Calculations on the band of the O-H stretch of OH bonded to Si (one mode per cell) at the reacting site after the step O-HfI3* + NH3 → O-HfI2(NH2)* + HI (earlier: HfI4 binds at O-H and loses I as HI) on Q³ α-cristobalite SiO2(101) surface (4.9 SiOH nm⁻²) (cell area 1.6 nm²) with PBEsol (remark: another conformer than in r2SCAN+rVV10; the product may have lower forms) yield an average length of the bonds undergoing the stretching vibration of 0.976 Å.
With PBEsol, we obtain for the band of the Si-O stretch of O bonded to Hf and Si (mixed with the bend of OH bonded to Si; one mode per cell) at the reacting site after the step O-H* + HfCl4 → O-HfCl3* + HCl on fully OH-passivated Si(111) (one group on each first-layer atom) (cell area 1.2 nm²) (remark: an idealized termination; the product may have lower forms) an average length of the bonds undergoing the stretching vibration of 1.658 Å.
With r2SCAN+rVV10, we obtain for the band of the symmetric Mo-F stretch of F bonded to Mo (mixed with the motion of the slab's own bonds; one mode per cell) at the reacting site after the step N-H* + MoF6 → N-MoF5* + HF on β-Si3N4(0001) with 6.0 NH2 and 6.0 NH per nm² (1.5 nm² cell) (remark: other bonds also changed, which the equation doesn't show; the product may have lower forms) an average length of the bonds undergoing the stretching vibration of 1.897 Å and a Cartesian interatomic force constant along the bond of 17.8 eV/Å².